| formula | system | method | final-state (FS) bond length of the new H–O bond [angstrom] | final-state (FS) bond length of the new N–Si bond [angstrom] |
|---|---|---|---|---|
| OCH₃-terminated α-cristobalite SiO₂(101) (4.9 OCH₃/nm²) | reaction aniline → NHPh* + H* (by N-H scission, opening one of the surface's Si-O bonds), 1.63 nm² cell | r²SCAN+rVV10 | 0.98 | 1.73 |